HSE run on chalcopyrite CdSnAs2 in I-42d finished: magnetization M = 0.00 μB per atom
r²SCAN run on Li3SrSiO3N in P-1 finished: formation energy per atom = -2.22 eV atom⁻¹
GGA-PBEsol run on Pr3Sm2Ge3 in P63/mcm, (0001) surface finished: γ_surf = 1.00 J/m^2
r²SCAN run on Ca5Ge2Po2 in I4_1/acd finished: average volume per atom = 29.2 Å³ per atom
r²SCAN run on Mg3B2O2 in R-3m, (10-17) face finished: r2SCAN molecular adsorption energy of H2 = -0.25 eV
r²SCAN run on Hf2BN in P-6m2, (0001) surface finished: γ_surf = 2.62 J/m^2
r²SCAN run on Nd2PdO4 in I4/mmm finished: theoretical density = 7.68 g/cm3, E_compound − E_competing phases = 55 meV/atom; vs experimental value: density = 7.654 g/cm³ (X-ray density, X-ray powder diffraction)
r²SCAN run on Sc9ThN10 in P4/m finished: shear modulus G = 139 GPa, Young's modulus E = 338 GPa
HSE run on PdF2 in Pa-3 finished: formation energy per atom = -1.37 eV atom⁻¹; vs experimental value: formation enthalpy = -495 kJ/mol (cubic (fluorite-type))
a search for hops corrected in HSE06 (with a learned potential, which alone relaxed some or all structures) run on MgAl3SnN5 in I-4, ion: Cu, by: interstitial, directions: 1 (remark: here with no correction for the supercell's size) finished: HSE06 migration barrier of interstitial Cu along the lowest-energy path = 2.32 eV
r²SCAN run on ScZr2N3 in Pnma, (102) face finished: γ_surf = 1.78 J/m^2
r2SCAN+U+rVV10 run on (H3O)PbFe5(HSO4)6(SO4)6 in P1 finished: shear modulus G = 22 GPa, Young's modulus E = 52 GPa